Calculated properties

La2RuGaO6 (P4/mmm) by DFT-PBE => magnetization M 0.07 Bohr magnetons per atom
HfTiO4 (P-4m2) by DFT-r2SCAN => calculated energy band gap 2.81 eV; vs expt.: HfTiO4 (orthorhombic, Pbcn): optical gap 3.42 eV (nanostructure, nanocrystalline sputtered film, allowed indirect transition, optical transmission)
Sn3Si (P3m1) by PBE+D3(BJ) => mean atomic volume 31.5 Å^3/atom
ScBN2 (P-6m2) by rev-vdW-DF2 => density of states N(E) averaged over approximately E_F ± 0.2 eV 0.452 states/eV per atom, average Fermi velocity 1.785 10⁵ m/s
ZrMoPt4Si6 (Pm), under uniaxial strain of -1.5% in the [001] direction by DFT-PBEsol => longest Si–X distance (X = first-shell neighbor) 2.899 angstrom, mean lateral strain ε_lat 0.466 %
Na2Mg2CS (P4mm), under biaxial strain of -1.5% in the (001) plane by DFT-r2SCAN => electron effective mass m* 0.22 m0
WMo2Si6 (C222), under uniaxial strain of -0.8% in the [001] direction by DFT-r2SCAN => longest Si–X distance (X = first-shell neighbor) 2.685 angstrom, mean lateral strain ε_lat 0.213 %
Ca2ZrTiO6 (I4/m) by DFT-PBEsol (remark: doubtful) => m_h* (harmonic average over directions) 0.730 m0
Mn5InO7 (P63/mmc) by PBE+U => magnetization M 0.00 Bohr magnetons per atom
Ga3AlO6 (Cm), under biaxial strain of +1% in the (100) plane by DFT-PBE => m_h* (harmonic average over directions) 3.594 m0, elastic strain energy 1.434 meV per atom, average in-plane stress (tensile positive) 2.340 GPa
PtPdSi (F-43m) by DFT-PBEsol (remark: without LO-TO splitting) => highest optical phonon frequency at Γ 341 cm-1
tetragonal Ru2Ge3 by DFT-r2SCAN => m_h* (harmonic average over directions) 0.270 m0
bcc Fe by DFT-r2SCAN => density of states N(E) averaged over approximately E_F ± 0.2 eV 0.719 states/eV per atom, average Fermi velocity 4.362 10⁵ m/s, spin polarization P close to the Fermi level -45.22 %, maximum local spin moment 2.661 Bohr magnetons; vs expt.: ordered moment 2.2 μB (for Fe, polarized neutron diffraction)
YLuCl6, sheet, +0.75% biaxial strain in its plane by DFT-PBEsol => valence band maximum below the vacuum level 8.30 eV
HfZrTi2N2 (P21) by DFT-PBE => unit-cell edge length a 5.215 angstrom, unit cell dimension b 5.146 angstrom, c-axis lattice parameter 6.327 angstrom, density 7.695 g cm⁻³, mean NN distance 2.147 angstrom, ∠(a, c) of the conventional cell 90.01 °
WMoN2 (P63/mmc), -1.5% uniaxial strain along [0001] by DFT-PBEsol => mean atomic volume 9.9 Å^3/atom